r²SCAN+rVV10//rev-vdW-DF2 gives the reaction CH3* → CH2* + H* on Si-terminated NiSi2(111) precovered with 5.2 CH3 per nm² (surface cell area 1.15 nm²) (remark: the same calculation in rev-vdW-DF2 missed its lab check on clean surfaces' barriers) an ETS − EIS, with the adsorbed reactant as initial state of 1.64 eV, an activation barrier for the back reaction starting from separately adsorbed products of 0.84 eV and a TS energy shift, covered minus clean surface, gas-referenced of -0.07 eV.

RPBE//rev-vdW-DF2 gives the reaction (CH3)2NNH2* → CH3N(CH2)NH2* + H* on Ru(0001) precovered with 1.3 cod per nm² (1.59 nm² cell, cod: 1,5-cyclooctadiene) an ETS − EIS, with the adsorbed reactant as initial state of 0.74 eV.

RPBE//rev-vdW-DF2 gives the elementary step WO₂Cl₂* → WOCl₂* + O* on tetragonal WSi₂(112) (Si termination) with N(CH₃)₂ pre-adsorbed at 4.0 per nm² (surface cell area 1.24 nm²) (remark: the surface itself rearranges; the layer rearranges into a higher form than its reference, and a lower one may exist; the reactant is unbound in this method, so this means little) an ETS − EIS, with the adsorbed reactant as initial state of 0.85 eV.

RPBE//rev-vdW-DF2 gives the reaction Ir(acac)3* → Ir(CH₃C(O)CC(CH₃)O)(acac)2* + H* on Ir(111) predosed with 15.5 Zn per nm² (1.61 nm² cell, acac: acetylacetonate) (remark: the barrier may be too high, as the path starts above the reactants' lowest state; the reactant is unbound in this method, so this means little) an ETS − EIS, with the adsorbed reactant as initial state of 4.63 eV.

rev-vdW-DF2 gives the reaction MoCp2Cl2* → Mo(cyclo[CCHCHCHCH])CpCl2* + H* on Mo(110) precovered with 11.4 Si per nm² (surface cell area 1.75 nm²) (remark: this method missed its lab check on clean surfaces' barriers; the surface itself rearranges) an ETS − EIS, with the adsorbed reactant as initial state of 1.02 eV and an ETS relative to the gas-phase reactant of -0.14 eV.

r²SCAN+rVV10//rev-vdW-DF2 gives the dissociation of adsorbed COOH into adsorbed CO₂ and adsorbed H on the Si-terminated (021) surface of ZrSi₂ (c < a < b setting) (remark: the same calculation in rev-vdW-DF2 missed its lab check) an ETS − EIS, with the adsorbed reactant as initial state of 0.77 eV.

optB88-vdW//rev-vdW-DF2 predicts that the reaction SiH2Cl2* → SiH2Cl* + Cl* on Si-terminated TaSi2(10-12) precovered with 11.8 Si per nm² (1.53 nm² cell) (remark: the same calculation in rev-vdW-DF2 missed its lab check on clean surfaces' barriers) has an ETS − EIS, with the adsorbed reactant as initial state of 0.63 eV, an activation barrier for the back reaction starting from separately adsorbed products of 1.64 eV and an ETS relative to the gas-phase reactant of 0.06 eV.

RPBE//rev-vdW-DF2 gives the reaction cyclo[CH(SiI)CHCHCHCH]* → cyclo[CH(Si)CHCHCHCH]* + I* on Ni/Si-terminated NiSi(010) (axes b < a < c) (remark: the saddle has no imaginary mode on a rigid slab) an ETS − EIS, with the adsorbed reactant as initial state of 0.47 eV.

RPBE//rev-vdW-DF2 gives the reaction CCC* → C2* + C* on Al-terminated D023-ZrAl3(110) (remark: the surface itself rearranges) an ETS − EIS, with the adsorbed reactant as initial state of 2.27 eV.

r²SCAN+rVV10//rev-vdW-DF2 gives the reaction AlHCl2* → AlHCl* + Cl* on Al/Ru-terminated RuAl(110) (remark: the same calculation in rev-vdW-DF2 missed its lab check; the slab's lower magnetic state isn't used) an ETS − EIS, with the adsorbed reactant as initial state of 0.15 eV and an ETS relative to the gas-phase reactant of -3.16 eV.

RPBE//rev-vdW-DF2 predicts that the reaction Rh(EtCp)(cod)* → Rh(cyclo[CH2CH2CHCHCH2CHCHCH])(EtCp)* + H* on Rh(211) precovered with 7.9 O per nm² (1.78 nm² cell, cod: 1,5-cyclooctadiene) (remark: the layer rearranges into a higher form than its reference, and a lower one may exist; the reactant is unbound in this method, so this means little) has an ETS − EIS, with the adsorbed reactant as initial state of 2.63 eV.

RPBE//rev-vdW-DF2 predicts that the reaction SiCl4* → SiCl3* + Cl* on Co/Si-terminated CoSi(100) precovered with 1.9 (Cp) per nm² (1.56 nm² cell) (remark: DFT didn't follow the whole path; the reactant is unbound in this method, so this means little) has an ETS − EIS, with the adsorbed reactant as initial state of 0.66 eV.

r²SCAN+rVV10//rev-vdW-DF2 gives Ti(CH₃)Cl₃* dissociation into Ti(CH₃)Cl₂* and Cl* on the Si-terminated C49-TiSi₂(021) surface (a < c < b) (remark: the same calculation in rev-vdW-DF2 missed its lab check; an adsorbed state has a lower form, perhaps behind a barrier; DFT didn't follow the whole path) an ETS − EIS, with the adsorbed reactant as initial state of 0.14 eV.

RPBE//rev-vdW-DF2 gives Si₂H₆* dissociation to SiH₃SiH₂* + H* on the (100) face of Ni-terminated δ-Ni₂Si, axes chosen so that b < a < c, carrying 5.7 Cl per nm² (surface cell area 1.05 nm²) (remark: the layer rearranges into a higher form than its reference, and a lower one may exist; it may split as it lands; the barrier may be too high, as the path starts above the reactants' lowest state; the saddle has no imaginary mode on a rigid slab) an ETS − EIS, with the adsorbed reactant as initial state of 0.82 eV.

rev-vdW-DF2 predicts that the reaction Cu(CH3C(O)CHC(CH2)O)(P(CH3)3)* → Cu(P(CH3)3)* + CH3C(O)CHC(CH2)O* on Al/Cu-terminated θ-CuAl2(101) (remark: this method missed its lab check; the saddle has no imaginary mode on a rigid slab; DFT didn't follow the whole path; an earlier saddle may be higher) has an ETS − EIS, with the adsorbed reactant as initial state of 0.44 eV.

r²SCAN+rVV10//rev-vdW-DF2 predicts that the reaction Cu(P(CH3)3)(acac)* → Cu(P(CH3)3)* + acac* on Al/Cu-terminated η2-CuAl(001) (axes b < c < a) (acac: acetylacetonate) (remark: the same calculation in rev-vdW-DF2 missed its lab check) has an ETS − EIS, with the adsorbed reactant as initial state of 0.43 eV and an ETS relative to the gas-phase reactant of -3.18 eV.

r²SCAN+rVV10//rev-vdW-DF2 predicts that the reaction Si3H8* → SiH3SiH2SiH2* + H* on Si-terminated tetragonal MoSi2(112) precovered with 3.6 (Cp) per nm² (1.65 nm² cell) (remark: the same calculation in rev-vdW-DF2 missed its lab check on clean surfaces' barriers; the layer rearranges into a higher form than its reference, and a lower one may exist; the search may have missed a lower arrangement of the layer) has an ETS − EIS, with the adsorbed reactant as initial state of 1.10 eV, an activation barrier for the back reaction starting from separately adsorbed products of 1.22 eV and an ETS relative to the gas-phase reactant of 0.67 eV.

RPBE//rev-vdW-DF2 predicts that SiH₃N(CH₃)₂* ⟶ SiH₂N(CH₃)₂* + H* on a 6.3 nm⁻² Cl-precovered, Si-terminated PtSi(011) surface (b < a < c) (surface cell area 1.58 nm²) (remark: the reactant is unbound in this method, so this means little) has an ETS − EIS, with the adsorbed reactant as initial state of 2.20 eV.

optB88-vdW//rev-vdW-DF2 gives the reaction Ni(CH3CH(CH2)CH3)Cl* → Ni(CH3C(CH2)CH3)Cl* + H* on Al-terminated NiAl(100) (remark: the same calculation in rev-vdW-DF2 missed its lab check; the barrier may be too low, as DFT didn't follow the whole path) an ETS − EIS, with the adsorbed reactant as initial state of 0.40 eV.

RPBE//rev-vdW-DF2 predicts that the reaction HfCp2(NH)* → HfCp2N* + H* on Hf/N-terminated HfN(100) (remark: an adsorbate's ring lies on the surface, and has nearly left its metal) has an ETS − EIS, with the adsorbed reactant as initial state of 1.87 eV.

rev-vdW-DF2 gives the reaction C2* → 2 C* on Al/Co-terminated CoAl(110) precovered with 6.6 AlCl per nm² (surface cell area 0.91 nm²) (remark: this method missed its lab check on clean surfaces' barriers) an ETS − EIS, with the adsorbed reactant as initial state of 2.22 eV, an activation barrier for the back reaction starting from separately adsorbed products of 2.33 eV and a TS energy shift, covered minus clean surface, gas-referenced of 1.22 eV.

optB88-vdW//rev-vdW-DF2 predicts that the reaction CH2CHCH* → C2H2* + CH2* on Co/Si-terminated CoSi2(110) (remark: the same calculation in rev-vdW-DF2 missed its lab check) has an ETS − EIS, with the adsorbed reactant as initial state of 1.28 eV.

optB88-vdW//rev-vdW-DF2 gives the reaction SiH₃CH₃* → CH₃* + SiH₃* on Si-terminated Mo₃Si(110) precovered with 3.0 CO per nm² (surface cell area 1.35 nm²) (remark: the same calculation in rev-vdW-DF2 missed its lab check on clean surfaces' barriers) an ETS − EIS, with the adsorbed reactant as initial state of 0.95 eV, an activation barrier for the back reaction starting from separately adsorbed products of 0.81 eV, an ETS relative to the gas-phase reactant of -0.33 eV and a TS energy shift, covered minus clean surface, gas-referenced of 0.00 eV.

optB88-vdW//rev-vdW-DF2 predicts that the reaction Al(dmap)(CH3)* → Al(dmap)* + CH3* on Al-terminated Ni2Al3(10-11) (dmap: 1-dimethylamino-2-propoxide) (remark: the same calculation in rev-vdW-DF2 missed its lab check) has an ETS − EIS, with the adsorbed reactant as initial state of 0.80 eV.

RPBE//rev-vdW-DF2 gives scission of surface-bound CH₃NH into surface-bound CH₃ and NH on Pt(111) an ETS − EIS, with the adsorbed reactant as initial state of 1.91 eV.